r²SCAN gives V2RhPd6 (C2/m) an average Bader volume per V atom of 10.0 Å^3, an average Bader volume per Rh atom of 15.6 Å^3 and an average Bader volume per Pd atom of 15.7 Å^3.
r²SCAN predicts that Ni6GeSb (Pmm2) has an average Bader volume per Ni atom of 10.9 Å^3, an average Bader volume per Ge atom of 13.1 Å^3 and an average Bader volume per Sb atom of 15.8 Å^3.
r²SCAN predicts that C15 SrPt2 has an average Bader volume per Sr atom of 16.6 Å^3 and an average Bader volume per Pt atom of 21.6 Å^3.
r²SCAN gives MgAu4 (Imma) an average Bader volume per Mg atom of 5.7 Å^3 and an average Bader volume per Au atom of 20.7 Å^3.